WC predicts that Ca$_2$Se$_2$Te (I4/mmm) (remark: doubtful: the gap is so narrow that the bands may be crossed or inverted) has a theoretical band gap of 0.13 eV. DFT-r2SCAN predicts that Mg$_2$Nb$_2$O$_7$ (C2/m) has a theoretical band gap of 3.85 eV. rVV10 predicts that tetradymite-type Sb$_2$SeTe$_2$ has an energy of formation of -0.18 eV per atom. r2SCAN-L predicts that W2CoPt (Pmmm) has an energy of formation of -0.01 eV per atom. DFT-r2SCAN gives Ag$_3$CuSr$_4$Zn$_2$ (Cm) (biaxially strained by +2% in the (001) plane, cell otherwise fixed) a density of states within about 0.2 eV of the Fermi level of 0.482 states/eV per atom, an energy relative to the unstrained cell of 5.437 meV/atom and a mean in-plane stress, positive in tension of 1.513 GPa. MACE-MPA-0 (machine-learned potential) predicts that Y2TiAg6 (P6/mmm) has an energy of formation of -0.11 eV per atom. SCAN predicts that GePt$_7$ (Fm$\bar{3}$m) has a density of states within about 0.2 eV of the Fermi level of 0.989 states/eV per atom. DFT-r2SCAN gives chalcopyrite cadmium silicon arsenide (at a pressure of 2 GPa) a theoretical smallest direct gap of 1.278 eV. As measured, CdSiAs2 (I-42d) at ambient pressure has a band gap of 1.52 eV.